DFT results

When an MFM capacitor at 0 V (ferroelectric: tetragonal P4mm PbTiO3 (001), both electrodes: Pt (001)) (17 cation planes thick, ending in TiO2, fcc Pt strained to fit the film, abrupt single-domain model, with Nb in place of all the outermost cations at its top interface, polarized away from the top interface) is calculated with r2SCAN+rVV10 (remark: not checked against measurements), the out-of-plane electric field in the film (negative if it opposes the polarization) is 0.5 MV/cm.
When an IrAl(001)/PbTiO3(001)/IrAl(001) capacitor (P4mm film, Ir-terminated electrodes) under short-circuit boundary conditions (17 cation planes thick, ending in PbO, CsCl-type IrAl strained to fit the film, abrupt single-domain model) is calculated with r2SCAN+rVV10 (remark: not checked against measurements; the electrode is strained by up to 8.3%; sensitive to the k-mesh), the out-of-plane electric field in the film (negative if it opposes the polarization) is 0.0 MV/cm.
When a shorted capacitor of polar (Pca21) Hf0.5Zr0.5O2 (001) between Mo(110) electrodes (8 cation planes thick, ordered alloy, bcc Mo strained to fit the film, abrupt single-domain model, polarization counted from cubic fluorite, with W in place of all the outermost cations and 1 O added for each outermost cation at its top interface, polarized toward the top interface) is calculated with TASK on r2SCAN+rVV10 geometries (remark: not checked against measurements), the out-of-plane electric field in the film (negative if it opposes the polarization) is -0.9 MV/cm.
We ran LDA on r2SCAN+rVV10 geometries on the short-circuited TiN(111)/wz-Ga0.67Sc0.33N(0001)/TiN(111) heterostructure with each electrode terminated by its Ti plane (8 cation planes thick, ordered alloy with zigzag chains of the rarer cation, rock-salt TiN strained to fit the film, single domain) (remark: not checked against measurements; an interface reacted) and found that its out-of-plane electric field in the film (negative if it opposes the polarization) is -3.8 MV/cm.
When a short-circuited metal-insulator-metal stack (metal: Al(111), insulator: wurtzite Al0.67Sc0.33N(0001)) (8 cation planes thick, ordered alloy with zigzag chains of the rarer cation, fcc Al strained to fit the film, abrupt single-domain model) is calculated with PBEsol on r2SCAN+rVV10 geometries (remark: not checked against measurements; an electrode reconstructed), the out-of-plane electric field in the film (negative if it opposes the polarization) is 0.8 MV/cm.
When a RhAl(001)/PbTiO3(001)/RhAl(001) capacitor (P4mm film, Rh-terminated electrodes) under short-circuit boundary conditions (17 cation planes thick, ending in PbO, CsCl-type RhAl strained to fit the film, abrupt single-domain model) is calculated with r2SCAN+rVV10 (remark: not checked against measurements; the electrode is strained by up to 7.8%), the out-of-plane electric field in the film (negative if it opposes the polarization) is -0.8 MV/cm.
We ran LDA on r2SCAN+rVV10 geometries on an MFM capacitor at 0 V (ferroelectric: Pca21 Hf0.5Zr0.5O2 (111), both electrodes: Cu (111)) (6 cation planes thick, ordered alloy, fcc Cu strained to fit the film, abrupt single-domain model, polarization counted from cubic fluorite) (remark: not checked against measurements; the electrode is strained by up to 5.7%) and found that its out-of-plane electric field in the film (negative if it opposes the polarization) is -0.9 MV/cm.
When a short-circuited metal-insulator-metal stack (metal: Pd(111), insulator: wurtzite Al0.67Sc0.33N(0001)) (8 cation planes thick, ordered alloy with zigzag chains of the rarer cation, fcc Pd strained to fit the film, abrupt single-domain model) is calculated with TASK on r2SCAN+rVV10 geometries (remark: not checked against measurements), the out-of-plane electric field in the film (negative if it opposes the polarization) is -1.8 MV/cm.
When a shorted FeCAP made of (001)-oriented Pca21 Hf0.5Zr0.5O2 and W(110) electrodes (8 cation planes thick, ordered alloy, bcc W strained to fit the film, abrupt single-domain model, polarization counted from cubic fluorite, with 1 O removed for each outermost cation at its top interface, polarized toward the top interface) is calculated with r2SCAN+rVV10 (remark: not checked against measurements), the out-of-plane electric field in the film (negative if it opposes the polarization) is -5.1 MV/cm.
We ran RPBE on r2SCAN+rVV10 geometries on the short-circuited NiSi2(001)/wz-AlN(0001)/NiSi2(001) heterostructure with each electrode terminated by its Si plane (8 cation planes thick, fluorite-type NiSi2 strained to fit the film, abrupt single-domain model) (remark: not checked against measurements; an electrode reconstructed) and found that its out-of-plane electric field in the film (negative if it opposes the polarization) is 4.0 MV/cm.
When an MFM capacitor at 0 V (ferroelectric: Pca21 ZrO2 (111), both electrodes: W (111)) (6 cation planes thick, bcc W strained to fit the film, abrupt single-domain model, polarization counted from cubic fluorite) is calculated with r2SCAN+rVV10 (remark: not checked against measurements; the electrode is strained by up to 7.2%), the out-of-plane electric field in the film (negative if it opposes the polarization) is 1.1 MV/cm.
When a polar Pca2_1 HfO2(001) slab between the Zr faces of two ZrN(111) electrodes shorted together (8 cation planes thick, rock-salt ZrN strained to fit the film, abrupt single-domain model, polarization counted from cubic fluorite) is calculated with RPBE on r2SCAN+rVV10 geometries (remark: not checked against measurements; the electrode is strained by up to 6.9%), the out-of-plane electric field in the film (negative if it opposes the polarization) is -2.7 MV/cm.
When a shorted capacitor of wurtzite AlN (0001) between W(110) electrodes (12 cation planes thick, bcc W strained to fit the film, abrupt single-domain model) is calculated with r2SCAN+rVV10 (remark: not checked against measurements), the out-of-plane electric field in the film (negative if it opposes the polarization) is 3.2 MV/cm.
When wurtzite AlN(0001) sandwiched between short-circuited Re(0001) electrodes (8 cation planes thick, hcp Re strained to fit the film, abrupt single-domain model) is calculated with LDA on r2SCAN+rVV10 geometries (remark: not checked against measurements), the out-of-plane electric field in the film (negative if it opposes the polarization) is 1.4 MV/cm.
When an MFM capacitor at 0 V (ferroelectric: tetragonal P4mm KNbO3 (001), both electrodes: Pd (001)) (16 cation planes thick, ending in NbO2 below and KO above, fcc Pd strained to fit the film, abrupt single-domain model, polarized toward the top interface) is calculated with r2SCAN+rVV10 (remark: not checked against measurements; carriers spilled into the film in r2SCAN+rVV10, so barriers and fields reflect a pinned band edge, not the interface), the out-of-plane electric field in the film (negative if it opposes the polarization) is 1.7 MV/cm.
When a polar Pca2_1 HfO2(001) slab between the Ta faces of two TaC(111) electrodes shorted together (8 cation planes thick, rock-salt TaC strained to fit the film, abrupt single-domain model, polarization counted from cubic fluorite) is calculated with TASK on r2SCAN+rVV10 geometries (remark: not checked against measurements), the out-of-plane electric field in the film (negative if it opposes the polarization) is 3.7 MV/cm.
We ran TASK on r2SCAN+rVV10 geometries on an MFM capacitor at 0 V (ferroelectric: tetragonal P4mm BaTiO3 (001), both electrodes: Ir (001)) (17 cation planes thick, ending in BaO, fcc Ir strained to fit the film, abrupt single-domain model) (remark: not checked against measurements; carriers spilled into the film in r2SCAN+rVV10, so barriers and fields reflect a pinned band edge, not the interface) and found that its out-of-plane electric field in the film (negative if it opposes the polarization) is 3.8 MV/cm.
We ran r2SCAN+rVV10 on a short-circuited metal-insulator-metal stack (metal: Mo(110), insulator: wurtzite Al0.67Sc0.33N(0001)) (8 cation planes thick, ordered alloy with zigzag chains of the rarer cation, bcc Mo strained to fit the film, abrupt single-domain model, with 1 N added for each outermost cation at its top interface, polarized away from the top interface) (remark: not checked against measurements; an electrode reconstructed) and found that its out-of-plane electric field in the film (negative if it opposes the polarization) is -4.7 MV/cm.
We ran TASK on r2SCAN+rVV10 geometries on a shorted capacitor of wurtzite Al0.67Sc0.33N (0001) between Ti-ended TiN(111) electrodes (16 cation planes thick, ordered alloy with zigzag chains of the rarer cation, rock-salt TiN strained to fit the film, abrupt single-domain model) (remark: not checked against measurements; the electrode is strained by up to 5.6%) and found that its out-of-plane electric field in the film (negative if it opposes the polarization) is 3.3 MV/cm.
We ran r2SCAN+rVV10 on a tetragonal P4mm PbTiO3(001) slab between two TiN(001) contacts held at the same potential (17 cation planes thick, ending in TiO2, rock-salt TiN strained to fit the film, abrupt single-domain model) (remark: not checked against measurements; the electrode is strained by up to 8.1%; sensitive to the k-mesh; carriers spilled into the film in r2SCAN+rVV10, so barriers and fields reflect a pinned band edge, not the interface) and found that its out-of-plane electric field in the film (negative if it opposes the polarization) is -1.2 MV/cm.
When a shorted capacitor of wurtzite AlN (0001) between RhAl(110) electrodes (8 cation planes thick, CsCl-type RhAl strained to fit the film, abrupt single-domain model) is calculated with TASK on r2SCAN+rVV10 geometries (remark: not checked against measurements; the electrode is strained by up to 6.4%; sensitive to the k-mesh), the out-of-plane electric field in the film (negative if it opposes the polarization) is -0.8 MV/cm.
When a shorted capacitor of polar (Pca21) Hf0.5Zr0.5O2 (111) between Ru(0001) electrodes (6 cation planes thick, ordered alloy, hcp Ru strained to fit the film, abrupt single-domain model, polarization counted from cubic fluorite, with Si in place of all the outermost cations at its top interface, polarized away from the top interface) is calculated with PBEsol on r2SCAN+rVV10 geometries (remark: not checked against measurements; the film became distorted at an interface), the out-of-plane electric field in the film (negative if it opposes the polarization) is 1.9 MV/cm.
When a short-circuited metal-insulator-metal stack (metal: Pt(111), insulator: wurtzite AlN(0001)) (16 cation planes thick, fcc Pt strained to fit the film, abrupt single-domain model) is calculated with RPBE on r2SCAN+rVV10 geometries (remark: not checked against measurements; an electrode reconstructed), the out-of-plane electric field in the film (negative if it opposes the polarization) is 0.0 MV/cm.
When a shorted capacitor of tetragonal (P4mm) BaTiO3 (001) between SrO-ended SrRuO3(001) electrodes (25 cation planes thick, ending in TiO2, cubic perovskite SrRuO3 strained to fit the film, abrupt single-domain model) is calculated with TASK on r2SCAN+rVV10 geometries (remark: not checked against measurements; a band edge is near the Fermi level in r2SCAN+rVV10, so carriers may spill into the film), the out-of-plane electric field in the film (negative if it opposes the polarization) is -2.1 MV/cm.
We ran PBEsol on r2SCAN+rVV10 geometries on the short-circuited TiB2/wz-Al0.75Sc0.25N/TiB2 heterostructure (Ti-terminated electrodes, all layers (0001)-oriented) (8 cation planes thick, ordered alloy with zigzag chains of the rarer cation, AlB2-type TiB2 strained to fit the film, abrupt single-domain model) (remark: not checked against measurements; the electrode is strained by up to 6.8%) and found that its out-of-plane electric field in the film (negative if it opposes the polarization) is 2.2 MV/cm.
When an MFM capacitor at 0 V (ferroelectric: tetragonal P4mm KNbO3 (001), both electrodes: Ag (001)) (16 cation planes thick, ending in NbO2 below and KO above, fcc Ag strained to fit the film, abrupt single-domain model, polarized toward the top interface, reached by spontaneous reversal from the opposite polarity) is calculated with LDA on r2SCAN+rVV10 geometries (remark: not checked against measurements; sensitive to the k-mesh; carriers spilled into the film in r2SCAN+rVV10, so barriers and fields reflect a pinned band edge, not the interface), the out-of-plane electric field in the film (negative if it opposes the polarization) is 3.5 MV/cm.
When tetragonal (P4mm) BaTiO3(001) sandwiched between SrO-terminated SrMoO3(001) electrodes under short-circuit conditions (17 cation planes thick, ending in TiO2, cubic perovskite SrMoO3 strained to fit the film, abrupt single-domain model) is calculated with TASK on r2SCAN+rVV10 geometries (remark: not checked against measurements; carriers spilled into the film in r2SCAN+rVV10, so barriers and fields reflect a pinned band edge, not the interface), the out-of-plane electric field in the film (negative if it opposes the polarization) is -1.8 MV/cm.
We ran PBEsol on r2SCAN+rVV10 geometries on a shorted capacitor of wurtzite AlN (0001) between CoSi2(110) electrodes (8 cation planes thick, fluorite-type CoSi2 strained to fit the film, abrupt single-domain model) (remark: not checked against measurements) and found that its out-of-plane electric field in the film (negative if it opposes the polarization) is 5.8 MV/cm.
We ran r2SCAN+rVV10 on a short-circuited metal-insulator-metal stack (metal: Ir(111), insulator: wurtzite ZnO(0001)) (8 cation planes thick, fcc Ir strained to fit the film, abrupt single-domain model) (remark: not checked against measurements; carriers spilled into the film in r2SCAN+rVV10, so barriers and fields reflect a pinned band edge, not the interface) and found that its out-of-plane electric field in the film (negative if it opposes the polarization) is 5.1 MV/cm.
We ran TASK on r2SCAN+rVV10 geometries on a short-circuited metal-insulator-metal stack (metal: W(110), insulator: wurtzite Al0.67Sc0.33N(0001)) (8 cation planes thick, ordered alloy with zigzag chains of the rarer cation, bcc W strained to fit the film, abrupt single-domain model) (remark: not checked against measurements) and found that its out-of-plane electric field in the film (negative if it opposes the polarization) is 3.2 MV/cm.
When a shorted capacitor of wurtzite GaN (0001) between Zr-ended ZrB2(0001) electrodes (8 cation planes thick, AlB2-type ZrB2 strained to fit the film, abrupt single-domain model) is calculated with PBEsol on r2SCAN+rVV10 geometries (remark: not checked against measurements; carriers spilled into the film in r2SCAN+rVV10, so barriers and fields reflect a pinned band edge, not the interface), the out-of-plane electric field in the film (negative if it opposes the polarization) is 7.6 MV/cm.
We ran r2SCAN+rVV10 on a shorted FeCAP made of (001)-oriented Pca21 ZrO2 and Zr(0001) electrodes (8 cation planes thick, hcp Zr strained to fit the film, abrupt single-domain model, polarization counted from cubic fluorite) (remark: not checked against measurements; the electrode is strained by up to 6.2%; an electrode reconstructed) and found that its out-of-plane electric field in the film (negative if it opposes the polarization) is 1.0 MV/cm.